First-principles data

r²SCAN run on Ta6C3N (R3), (01-12) surface, ending in 2 Ta over 2 C and, on the other side, ending in 2 Ta over CN finished: γ_avg = 2.61 J m-2, mean surface stress (fxx + fyy)/2 (tension positive) = 2.4 N/m
r²SCAN run on Heusler Ni2MnGe, (110) facet, outermost layer Ni2MnGe, subsurface Ni2MnGe finished: shift of the outer Ni atoms toward the vacuum, relative to the slab midplane = -0.14 Å, shift of the outer Ge atoms toward the vacuum, relative to the slab midplane = 0.06 Å, shift of the outer Mn atoms toward the vacuum, relative to the slab midplane = 0.16 Å
r²SCAN+rVV10 run on SbOF (Pnma) finished: layer exfoliation energy = 24.4 meV/Å², layer exfoliation energy (ΔE_exf) = 58 meV/atom, ionisation energy of the monolayer = 6.91 eV
HSE run on W2MoSe6 (P3m1), (0001) surface, ending in Se over W, Se and Se, from the bulk band edges finished: ionization potential = 5.29 eV